DFT-LDA gives CaH6Mg2 in No. 123 (+2.4% (110) biaxial strain, out-of-plane dimension fixed) an energy relative to the unstrained cell of 4.606 meV/atom and a mean in-plane stress, positive in tension of 2.814 GPa.

SCAN gives B2GaP3 in No. 156 ((0001) plane strained biaxially by +1.6%) an energy relative to the unstrained cell of 6.177 meV/atom and a mean in-plane stress, positive in tension of 4.508 GPa.

r2SCAN+D3(BJ) predicts that rhombohedral Bi2Te3 in No. 166 (+1.5% strain applied along the [11-20] axis) has an energy relative to the unstrained cell of 1.214 meV/atom and a uniaxial stress, positive in tension of 0.733 GPa.

r2SCAN meta-GGA gives Cl2Cs in No. 139 (-1.5% strain applied along the [100] axis) an energy relative to the unstrained cell of 0.304 meV/atom and a uniaxial stress, positive in tension of -0.160 GPa.

DFT (PBEsol) predicts that In2O3 in No. 60 (-0.75% strain applied along the [010] axis) has an energy relative to the unstrained cell of 0.430 meV/atom and a uniaxial stress, positive in tension of -1.483 GPa.

SevenNet-0+D3(BJ) (machine-learned potential) gives O8SiSn6 in No. 216 (+1.12% shear, axes [110] and [001]) an energy relative to the unstrained cell of -0.882 meV/atom and a shear stress of 0.276 GPa.

PET-OMAD-S (machine-learned potential) predicts that hexagonal Al4C4Si ((0001) plane strained biaxially by -0.75%) has an energy relative to the unstrained cell of 1.808 meV/atom and a mean in-plane stress, positive in tension of -3.496 GPa.

DFT (PBEsol) gives C4GeSi3 in No. 115 (-3% strain applied along the [001] axis) an energy relative to the unstrained cell of 8.755 meV/atom and a uniaxial stress, positive in tension of -8.464 GPa.

r2SCAN meta-GGA gives CaSbO2Cl in P21/m (-1% biaxial strain in the (001) plane) an energy relative to the unstrained cell of 1.108 meV/atom and a mean in-plane stress, positive in tension of -0.934 GPa.

SOGGA predicts that Ba2BiO6Os in No. 148 (-1.5% strain applied along the [1-100] axis) (remark: not the ground state; doubtful: the cells may differ in a second way, such as a distortion that only some of them made, so their differences needn't come from the stated change) has an energy relative to the unstrained cell of 0.147 meV/atom and a uniaxial stress, positive in tension of 0.743 GPa.

WC gives PTa in No. 109 (-2.4% strain along [110], no Poisson relaxation) an energy relative to the unstrained cell of 14.26 meV/atom and a uniaxial stress, positive in tension of -12.60 GPa.

rVV10 gives CdI2-type S2Si ((0001) plane strained biaxially by -1.5%) an energy relative to the unstrained cell of 6.148 meV/atom and a mean in-plane stress, positive in tension of -3.622 GPa.

DFT (PBEsol) predicts that Cd2S2Se3Zn3 in No. 160 ((11-20) plane strained biaxially by -2%) has an energy relative to the unstrained cell of 6.253 meV/atom and a mean in-plane stress, positive in tension of -2.146 GPa.

DFT-LDA gives Mg4CuGa in I422 (+1.5% biaxial strain in the (100) plane) (remark: doubtful) an energy relative to the unstrained cell of 1.138 meV/atom.

r2SCAN meta-GGA predicts that Cs3AgTe in P63/m (-1.5% uniaxial strain along [0001], other dimensions held) has an energy relative to the unstrained cell of 1.022 meV/atom and a uniaxial stress, positive in tension of -0.449 GPa.

PET-OMAD-S (machine-learned potential) predicts that As2Ga3In2Sb3 in No. 160 (+1% (10-10) biaxial strain, out-of-plane dimension fixed) has an energy relative to the unstrained cell of 2.024 meV/atom and a mean in-plane stress, positive in tension of 1.117 GPa.

Stillinger-Weber (force field) gives Cd5SeTe4 in R3m (-3% biaxial strain in the (0001) plane) an energy relative to the unstrained cell of 16.59 meV/atom and a mean in-plane stress, positive in tension of -2.765 GPa.

SOGGA11 gives Hg2SeTe2Zn in No. 44 (-3.6% strain applied along the [100] axis) an energy relative to the unstrained cell of 6.726 meV/atom and a uniaxial stress, positive in tension of -1.714 GPa.

SevenNet-l3i5 (machine-learned potential) predicts that Ge2NiPtTi2 in No. 160 (+1% strain applied along the [0001] axis) has an energy relative to the unstrained cell of 0.734 meV/atom and a uniaxial stress, positive in tension of 1.448 GPa.

PET-OMat-S (machine-learned potential) gives In3Ru in No. 136 ((110) plane strained biaxially by -2.4%) an energy relative to the unstrained cell of 13.54 meV/atom and a mean in-plane stress, positive in tension of -4.045 GPa.

PET-OMat-S+D3(BJ) (machine-learned potential) gives HgMg3Se3Te in No. 156 ((11-20) plane strained biaxially by +2.4%) an energy relative to the unstrained cell of 5.990 meV/atom and a mean in-plane stress, positive in tension of 1.454 GPa.

DFT-LDA predicts that AlSb in No. 194 ((0001) plane strained biaxially by -2%) (remark: doubtful) has an energy relative to the unstrained cell of 4.344 meV/atom.

MS-PBEl gives C3GeSi4 in No. 215 ((001) plane strained biaxially by -3%) an energy relative to the unstrained cell of 22.85 meV/atom and a mean in-plane stress, positive in tension of -9.946 GPa.

vdW-DF-C09 gives Se2Te in No. 166 ((0001) plane strained biaxially by +1%) an energy relative to the unstrained cell of 1.382 meV/atom and a mean in-plane stress, positive in tension of 0.845 GPa.

r2SCAN meta-GGA gives MoO12Y6 in No. 148 (+1.5% strain applied along the [11-20] axis) an energy relative to the unstrained cell of 1.540 meV/atom and a uniaxial stress, positive in tension of 2.405 GPa.

DFT (PBEsol) gives Al6As5Sb in P3m1 (+3% biaxial strain in the (0001) plane) an energy relative to the unstrained cell of 18.57 meV/atom and a mean in-plane stress, positive in tension of 4.003 GPa.

DFT (PBEsol) predicts that spinel CdIn2O4 ((111) plane strained biaxially by +2.4%) has an energy relative to the unstrained cell of 11.08 meV/atom and a mean in-plane stress, positive in tension of 5.222 GPa.

PET-OMat-S (machine-learned potential) gives CCsFO3Pb in No. 187 ((0001) plane strained biaxially by +1.5%) an energy relative to the unstrained cell of 2.131 meV/atom and a mean in-plane stress, positive in tension of 1.174 GPa.

PET-OMat-S+D3(BJ) (machine-learned potential) gives AlTe in R-3m (-0.75% biaxial strain in the (0001) plane) an energy relative to the unstrained cell of 0.852 meV/atom and a mean in-plane stress, positive in tension of -0.603 GPa.

PET-OMat-S+D3(BJ) (machine-learned potential) gives ORb2Se2Zn2 in No. 12 (+2% strain applied along the [100] axis) an energy relative to the unstrained cell of 2.377 meV/atom and a uniaxial stress, positive in tension of 1.581 GPa.

PET-MAD-S 1.6 (machine-learned potential) gives GeSi in No. 38 (+1.5% shear, axes [100] and [001]) an energy relative to the unstrained cell of 1.085 meV/atom and a shear stress of 0.985 GPa.

SCAN+rVV10 gives Ag5Sr in No. 191 ((11-20) plane strained biaxially by +3%) (remark: doubtful) an energy relative to the unstrained cell of 12.24 meV/atom.